DFT results

## Pd8Ti [#139]
HSE06 results
mean density of states in a window of roughly ±0.2 eV centred on E_F: 0.568 states/eV per atom

## PdRh2Ru [#123], (110) face, film 5.7 angstroms in thickness
PBEsol results
remark: doubtful
mean density of states in a window of roughly ±0.2 eV centred on E_F: 1.213 states/eV per atom

## Cu2Zn3 [#43], (100) face, film 6.5 angstroms in thickness
PBEsol results
remark: doubtful: the cells may differ in a second way, such as a distortion that only some of them made, so their differences needn't come from the stated change
mean density of states in a window of roughly ±0.2 eV centred on E_F: 0.334 states/eV per atom

## AgAl6 [R-3m], (11-20) surface, 5.7 Å film
r2SCAN+D3(BJ)-ATM results
remark: doubtful
mean density of states in a window of roughly ±0.2 eV centred on E_F: 0.430 states/eV per atom

## CoNiPd [#12], (100) face, film 5.3 angstroms in thickness
r2SCAN results
mean density of states in a window of roughly ±0.2 eV centred on E_F: 0.889 states/eV per atom
spin polarization near E_F: -70.38 %
maximum local spin moment: 2.156 μ_B

## V2W5 [#12]
PBEsol results
mean density of states in a window of roughly ±0.2 eV centred on E_F: 0.439 states/eV per atom
Hill-averaged shear modulus G_H: 124.8 GPa
VRH-averaged elastic modulus E: 327.4 GPa
polycrystalline Poisson's ratio ν (Hill average): 0.311
polycrystalline longitudinal sound velocity: 5.285 km s⁻¹
transverse sound velocity v_t of the polycrystalline aggregate: 2.767 km s⁻¹

## Al3Ga2IrSc3 [#189]
HSE06 results
mean density of states in a window of roughly ±0.2 eV centred on E_F: 0.274 states/eV per atom

## Ge2ScY2 [#127]
PBEsol results
mean density of states in a window of roughly ±0.2 eV centred on E_F: 0.769 states/eV per atom
Hill-averaged shear modulus G_H: 57.27 GPa
VRH-averaged elastic modulus E: 140.1 GPa
elastic stiffness c11: 167.2 GPa
elastic stiffness c12: 38.42 GPa
elastic stiffness c13: 51.17 GPa

## Al3Mn4Ta [#123]
r2SCAN+rVV10 results
mean density of states in a window of roughly ±0.2 eV centred on E_F: 0.512 states/eV per atom
spin polarization near E_F: -31.92 %
maximum local spin moment: 3.445 μ_B

## AgCa2GaN [#11], (001) face, film 7.4 angstroms in thickness
vdW-DF-C09 results
mean density of states in a window of roughly ±0.2 eV centred on E_F: 0.305 states/eV per atom

## AgAuMgTi [#216], (110) face, film 11.4 angstroms in thickness
r2SCAN results
mean density of states in a window of roughly ±0.2 eV centred on E_F: 0.634 states/eV per atom

## SrY4In5 [P4/mmm], (110) surface, 10.6 Å film
r2SCAN results
mean density of states in a window of roughly ±0.2 eV centred on E_F: 0.626 states/eV per atom

## MgZr2Pt [P4mm], (110) surface, 11.7 Å film
HSE06 results
mean density of states in a window of roughly ±0.2 eV centred on E_F: 0.519 states/eV per atom

## CuMg3Y3Zn2 [#189], (10-10) face, film 12.8 angstroms in thickness
PBEsol results
mean density of states in a window of roughly ±0.2 eV centred on E_F: 1.071 states/eV per atom

## Ba2Cu3O5 [Immm], (010) surface, 5.9 Å film
r2SCAN+rVV10 results
mean density of states in a window of roughly ±0.2 eV centred on E_F: 0.517 states/eV per atom

## AsTaTe [#71], (001) face, film 19.3 angstroms in thickness
MS0 results
mean density of states in a window of roughly ±0.2 eV centred on E_F: 0.579 states/eV per atom

## Ag2Pt, (10-11)-oriented slab, film thickness ~11 Å, {511}-oriented with respect to the parent cubic axes, Au in place of the outermost Ag
TASK results
mean density of states in a window of roughly ±0.2 eV centred on E_F: 0.339 states/eV per atom

## HfMg2Zn3 [#123], (110) face, film 8.9 angstroms in thickness
r2SCAN results
mean density of states in a window of roughly ±0.2 eV centred on E_F: 0.454 states/eV per atom

## B2 uranium monoantimonide
LDA results
mean density of states in a window of roughly ±0.2 eV centred on E_F: 3.289 states/eV per atom
average electron speed at the Fermi level: 1.174 10⁵ m/s
spin polarization near E_F: 77.99 %
maximum local spin moment: 2.134 μ_B
experimental value: USb (Fm-3m): ordered moment = 2.82 μB (for U, antiferromagnetic)

## AlCuLu [#189]
r2SCAN+SOC results
remark: doubtful
mean density of states in a window of roughly ±0.2 eV centred on E_F: 0.414 states/eV per atom

## Al2Ti [#59], (100) face, film 6.2 angstroms in thickness
TM results
mean density of states in a window of roughly ±0.2 eV centred on E_F: 0.815 states/eV per atom

## C4HfSi2Ta [#156], (11-20) face, film 8.1 angstroms in thickness
PBEsol results
mean density of states in a window of roughly ±0.2 eV centred on E_F: 0.193 states/eV per atom

## Ga3In [#139], (100) face, film 10.2 angstroms in thickness
LDA results
remark: doubtful
mean density of states in a window of roughly ±0.2 eV centred on E_F: 0.428 states/eV per atom

## Al3MnSc3Si2 [#189], (10-10) face, film 22.8 angstroms in thickness
HSE06 results
remark: not the ground state
mean density of states in a window of roughly ±0.2 eV centred on E_F: 0.371 states/eV per atom
spin polarization near E_F: -24.82 %
maximum local spin moment: 3.521 μ_B

## CO2Ti6 [#58], (001) face, film 8.9 angstroms in thickness
PBEsol results
mean density of states in a window of roughly ±0.2 eV centred on E_F: 0.867 states/eV per atom

## CrNb3 [#225], (110) face, film 11.2 angstroms in thickness
HISS results
mean density of states in a window of roughly ±0.2 eV centred on E_F: 0.964 states/eV per atom

## CoGeNb [#62], (010) face, film 7.4 angstroms in thickness
HSE06 results
mean density of states in a window of roughly ±0.2 eV centred on E_F: 0.547 states/eV per atom

## LaNbOP [#129]
LDA results
mean density of states in a window of roughly ±0.2 eV centred on E_F: 0.484 states/eV per atom

## Au3GeSb [#2]
MS-PBEl results
mean density of states in a window of roughly ±0.2 eV centred on E_F: 0.335 states/eV per atom

## Bi2HgSn, (11-20)-oriented slab, film thickness ~9 Å, {110}-oriented with respect to the parent cubic axes, Zn in place of the outermost Hg
HSE06 results
remark: doubtful
mean density of states in a window of roughly ±0.2 eV centred on E_F: 0.450 states/eV per atom

## Hf3Zr2C5 [I4/mmm]
r2SCAN+SOC results
mean density of states in a window of roughly ±0.2 eV centred on E_F: 0.117 states/eV per atom

## Cu7Pd3 [#12]
r2SCAN+SOC results
mean density of states in a window of roughly ±0.2 eV centred on E_F: 0.300 states/eV per atom